Computed values

r2SCAN predicts that Co2Ni5Pt5 (C2/m) has a G of 94.2 GPa, a Young's modulus of 249 GPa, a transverse contraction ratio of 0.32, a ρ of 15 g/cc, a hydrostatic bulk modulus of 232 GPa and an elastic anisotropy index Aᵁ of 0.66.
r²SCAN+U gives KMnCl3·2H2O (P-1) a computed band-gap energy of 4.32 eV.
r2SCAN gives Ca3GaSn3 (C2/m) an elastic constant C44 of 25.3 GPa, an elastic constant C55 of 24.3 GPa, an elastic constant C66 of 12.1 GPa, an elastic constant C15 of 0.2 GPa, an elastic constant C25 of 3.6 GPa and an elastic constant C35 of -2.5 GPa.
r2SCAN predicts that Mg5PdIn4 (P4/mmm) has an average volume per atom of 21.2 Å3/atom.